DFT results

Calculations on the etch step *Ga + *NH2 + HF(g) → *Ga-F + NH3(g) (HF turning NH2 into NH3; once the site has reacted with 1 HF) on (10-10) face of GaN with one F adsorbed on each topmost Ga site and one H on each topmost N site (0.99 nm² surface cell) with rev-vdW-DF2//r2SCAN+rVV10 (remark: not checked against measurements; a better way to the gas may need less; includes a rearrangement after desorption) yield a desorption energy of the gas-phase product of 0.52 eV. With all-electron r2SCAN ΔSCF on r2SCAN+rVV10 geometries, we obtain for an F atom (bonded to Ta; F-Ta 1.88 Å; one of 2 alike) of gaseous tantalum pentafluoride (TaF5) (gas phase, single molecule) (remark: its lab check passed, but lacked some of these elements) a F 1s XPS chemical shift referenced to the F atom bonded to H in the free HF molecule of -1.71 eV. With HSE06, we obtain for an O-for-N substitution paired with a Si-for-B substitution (O_N–Si_B) in cubic BN (boron nitride) (F-43m, no. 216) (charge +1, spin 1/2, about Cs symmetry, nucleus: B with 4 N at 1.55 to 1.57 Å, 2.39 Å from the atom with the most spin, mean of 2 alike) (remark: this charge is never the stable one; in a test radical the isotropic part was over 25% off the all-electron value) a ¹¹B isotropic HFCC of 16.8 MHz and a ¹¹B anisotropic hyperfine constant b (A∥ = a + 2b) of 1.90 MHz. With PW6B95-D3(BJ)//ωB97X-D3(BJ), we obtain for the gas-phase silylation WH2Cp2 + Si2Cl6 → WH(SiCl3)Cp2 + SiHCl3 (remark: not checked against measurements; part of the path wasn't followed, so the barrier may be higher) an activation enthalpy at 298 K relative to the separated reactants on the singlet surface of 56.2 kJ/mol. Calculations on a Cd-for-Si substitution (Cd_Si) in orthorhombic Si2CN4 (silicon carbodiimide nitride) (Aea2, no. 41) with HSE06 yield a nearest-neighbour Cd–N distance, charge state -4 of 2.12 Å and a Δr(Cd) from the lattice site, q = -4 of 0.47 Å. Calculations on the aqueous reaction S(O)2(OH)(OOH) + H16Si10 (SMILES [SiH2]1[SiH]2[SiH2][SiH]3[SiH2][SiH]1[SiH2][SiH]([SiH2]2)[SiH2]3) → H2SO4 + H16OSi10 (SMILES O[SiH]1[SiH]2[SiH2][SiH]3[SiH2][SiH]([SiH2]2)[SiH2][SiH]1[SiH2]3) (undissociated molecules at 1 mol/L in pure water, no explicit solvent) with LC-ωPBE-D3(BJ)/SMD//B3LYP-D4 (remark: checked against only a few measurements) yield a ΔG of reaction (25 °C) of -427.7 kJ/mol. With RPBE on r2SCAN geometries, we obtain for interstitial Nb diffusion in hexagonal tantalum nitride (Ta5N6) (P6_3/mcm, no. 193) (remark: not checked against measurements; may be a little too low, as the path may rely on the cell's periodic images) an in-plane migration barrier, (001) plane of 3.95 eV, an upper bound on the 3D migration barrier of 6.17 eV and a highest saddle-point energy along the Nb diffusion path relative to bulk Nb of 5.62 eV. With HSE06, we obtain for an Y-for-Al substitution (Y_Al) in cubic ordered Ga0.875Al0.125As (F-43m, no. 216) (atomically ordered alloy, each species in equilibrium with its pure elemental phase) (remark: a hybrid suits this metal reservoir poorly; not checked against measurements) a defect formation energy at mid-gap of 0.07 eV, a ground-state defect charge for EF − EV = Eg/2 of 0.00 e and a defect formation energy ΔHD,q (q = 0, EF = EV) of 0.07 eV. With RPBE on r2SCAN geometries, we obtain for Cd diffusing by the vacancy mechanism in cubic RhAl (rhodium aluminide) (Pm-3m, no. 221) (substitutional on the Rh site, paired with V_Rh) (remark: not checked against measurements; may not be converged with the cell's size) a vacancy–solute binding energy, positive for attraction of 0.22 eV. With PBEsol on HSE06 geometries, we obtain for a Sb-for-Sn substitution paired with a Zn-for-Sn substitution (Sb_Sn–Zn_Sn) in rutile stannic oxide (charge 0, spin 1/2, about Cs symmetry, nucleus: Sn with 6 O at 1.99 to 2.16 Å, 2.16 Å from the atom with the most spin) (remark: the isotropic part lacks core polarization) an isotropic ¹¹⁹Sn hyperfine coupling constant A_iso of 157 MHz and an anisotropic ¹¹⁹Sn hyperfine coupling constant b (A∥ = a + 2b) of 4.15 MHz. With r2SCAN, we obtain for polar orthorhombic (Pca21) HfO2 with La on 6.25% of the cation sites and Nb on 6.25% of the cation sites ((001) film at +2% biaxial strain, one quasi-random Hf28La2Nb2O64 cell, uniform polarization reversal with oxygen crossing the cation planes, through Pbcm) (remark: not checked against measurements) a transition-state energy for polarization switching, relative to the initial polar state of 184.6 meV per formula unit, an energy of the switched state referenced to the as-built state, dopants staying on the same sites of 1.9 meV per formula unit and a half of the polarisation reversal 2P_s along the c-axis of 76.0 μC cm⁻². With rev-vdW-DF2, we obtain for the band of the Si-O stretch of O bonded to Ga and Si (one mode per cell) at the reacting site after the step O-H* + Si(OEt)4 → O-Si(OEt)3* + EtOH on amorphous InGaZnO4 with 6.9 OH per nm² (1.2 nm² cell) (remark: such values missed their lab check in r2SCAN+rVV10; one small patch, and a learned potential made the glass; the product may have lower forms) a harmonic frequency of 996 1/cm.